| crystal | system | functional | remark | quadrupole coupling C_Q of ⁶⁷Zn [MHz] |
|---|---|---|---|---|
| amorphous InGaZnO4 with a low mass density of 4.75 g cm⁻³ | Zn atom (bonded to 4 O; 3.54 Å from the defect) at an O vacancy (charge 0; the missing O was bonded to 1 In and 2 Ga; nearest metals Ga at 1.5 Å, In at 1.9 Å, Ga at 2.7 Å, Zn at 3.2 Å and Zn at 3.3 Å) | LAK on r2SCAN geometries | such values missed their lab check; a learned potential made the glass | 46.9 |